{"compound": "SrCuIn5", "space_group": "P4bm", "method": "r2SCAN", "magnetic moment per atom [μ_B/atom]": 0.00}
{"compound": "CaNiN₂", "space_group": "P1", "method": "the learned potential PET-OMATPES, at its own relaxed structure and not DFT's", "volume after relaxation with a machine learning potential [A^3/atom]": 15.80, "MLFF-predicted E_form after MLFF relaxation [eV per atom]": -0.408, "formation energy with respect to competing phases, with relaxations and energies from the same ML interatomic potential [meV/atom]": 147}
{"compound": "Ag₄AlVO₆ (100) surface", "space_group": "Pmn2₁", "method": "r2SCAN", "surface energy γ [J/m^2]": 0.25}
{"compound": "Fe(AsF₆)₂F", "space_group": "Pnma", "method": "r2SCAN+U+rVV10", "volume [A^3/atom]": 13.3}